{"formula": "α-cristobalite SiO2(101) with 4.9 single silanols per nm²", "case": "reaction O-Co(acac)2* + H2O → O-Co(OH)(acac)* + Hacac (co-reactant's ligand exchange; following O-H* + Co(acac)3 → O-Co(acac)2* + Hacac; the grafted Co is bonded to one O and one OH of the surface), 1.63 nm² cell", "xc": "r²SCAN+rVV10", "remark": "this method missed its lab check on barriers; a lower path may exist; a spin crossing wasn't calculated; a structure isn't fully relaxed", "ΔE‡ measured from the infinitely separated reactants [eV]": 0.09, "energetic span δE, max(E_j − E_i) with state j after state i, desorption included [eV]": 2.78}
{"formula": "Si2N2O with an amorphous structure", "case": "reaction Si-N + CH3OH → Si-OCH3 + H-N of one molecule with one Si-N bond, averaged over 3 representative bonds", "xc": "r²SCAN+rVV10", "remark": "barely checked against measurements; a learned potential made the glass; probably about 0.2 eV too low, to judge by coupled cluster on molecules; at some sites the attacked bond doesn't fully break", "transition-state energy relative to the gas-phase molecule and pristine glass [eV]": 3.11}
{"formula": "F/Si(100)-(2×1) with F-Si-Si-F dimers", "case": "etch step F(g) → F (on the site's own Si), with the surface's Si-Si parted (the first reaction of F• near the Si-Si dimer bond of (*Si)2(*SiF)SiF; biaxially strained by -2%), computational cell spanning 1.14 nm² in the surface plane", "xc": "HSE06-D3(BJ)//r²SCAN+rVV10", "remark": "this method missed its lab check on barriers; a barrierless path may exist; another bond may react more easily; semilocal DFT tends to lower or remove radicals' barriers; the etchant has already bound at the start; the saddle may be that of another motion", "transition-state energy minus the sum of the isolated reactant energies [eV]": -2.69}
{"formula": "InGaZnO4 with an amorphous structure", "case": "reaction Zn-O + CH3OH → Zn-OCH3 + H-O of one molecule with one Zn-O bond, one representative 1.99 Å bond forming angles of 101°, 105° and 132° at O, with 5 O ligands on the attacked Zn and 3 Zn and 1 Ga on the leaving O", "xc": "r²SCAN+rVV10", "remark": "barely checked against measurements; a learned potential made the glass; other bonds change too; probably about 0.2 eV too low, to judge by coupled cluster on molecules; the search is unsure in glasses with a metal; a higher saddle may lie on the way", "transition-state energy relative to the gas-phase molecule and pristine glass [eV]": 3.62, "reaction barrier measured from the molecule's most stable state beside the bond [eV]": 0.32}
{"formula": "amorphous SiOCN with 11 at.% H (Si40O40N18C10H14 model)", "case": "reaction Si-O + H2S → Si-SH + H-O of one molecule with one Si-O bond, lowest among the bonds of this kind examined", "xc": "r²SCAN on r²SCAN+rVV10 geometries", "remark": "barely checked against measurements; the glass is a bond-switching model; probably about 0.2 eV too low, to judge by coupled cluster on molecules", "transition-state energy relative to the gas-phase molecule and pristine glass [eV]": 1.25}
{"formula": "borophosphosilicate glass with three B and two P to 14 Si (modelled as Si28B6P4O75)", "case": "reaction Si-O + HCl → Si-Cl + H-O of one molecule with one Si-O bond, at one 1.6 Å bond picked as typical, with the attacked Si bonded to 4 O, and the leaving O to 2 Si at an angle of 138° to the bond", "xc": "PBE0-D3(BJ) on r²SCAN+rVV10 geometries", "remark": "barely checked against measurements; the glass is a bond-switching model; probably about 0.2 eV too low, to judge by coupled cluster on molecules; the attacked bond doesn't fully break", "transition-state energy relative to the gas-phase molecule and pristine glass [eV]": 1.61, "reaction barrier measured from the molecule's most stable state beside the bond [eV]": 2.00}
{"formula": "SrTiO3 with an amorphous structure", "case": "reaction Ti-O + NH3 → Ti-NH2 + H-O of one molecule with one Ti-O bond, at one 1.98 Å bond picked for a low transition state and for a low product, with the attacked Ti bonded to 5 O, and the leaving O to 3 Ti and 1 Sr at angles of 96°, 107° and 156° to the bond", "xc": "r²SCAN+rVV10", "remark": "barely checked against measurements; a learned potential made the glass; other bonds change too; probably about 0.2 eV too low, to judge by coupled cluster on molecules; the search is unsure in glasses with a metal; the attacked bond doesn't fully break", "transition-state energy relative to the gas-phase molecule and pristine glass [eV]": 0.12, "reaction barrier measured from the molecule's most stable state beside the bond [eV]": 0.17}
{"formula": "amorphous Zn2SiO4", "case": "reaction Si-O + H2 → Si-H + H-O of one molecule with one Si-O bond, at one 1.6 Å bond picked for a low transition state, with the attacked Si bonded to 4 O, and the leaving O to 1 Si and 1 Zn at an angle of 109° to the bond", "xc": "PBE0-D3(BJ) on r²SCAN+rVV10 geometries", "remark": "barely checked against measurements; a learned potential made the glass; probably about 0.2 eV too low, to judge by coupled cluster on molecules; the search is unsure in glasses with a metal; reducing the cations instead may be far more favourable; the highest of 2 saddles; a higher saddle may lie on the way", "transition-state energy relative to the gas-phase molecule and pristine glass [eV]": 1.14}